the NbAsP(100) surface in C2/m (8.0 Å thick) was studied in PBE, where its nearest-neighbor distance averaged over all atoms equals 2.571 Å, its film thickness (nucleus to nucleus) equals 6.054 Å and its shortest interatomic distance equals 2.454 Å.